compound, symmetry, case, functional, remark, result
orthorhombic Ta2MoSiN2, Amm2, -, PBE, -, electronic DOS in a window of about ±0.4 eV centered on the Fermi energy 0.367 states/eV per atom
PdPtSi2, Pmn21, "(100) surface, 7.2 Å film", r2SCAN, -, computed Eg 0.0 eV
tetragonal ordered Hf0.5Zr0.5GeO4, I-4, "gallium incorporated on the germanium sublattice (Ga_Ge) (site 1 of 2), 1 in 4", rSCAN, -, M_tot per cell 1 μ_B; maximum site-projected spin moment 0.110 μ_B
monoclinic ordered WS1.5Se0.5, Cm, "2D slab, 3 layers", HSE06@PBE, doubtful, ionisation energy 5.7 eV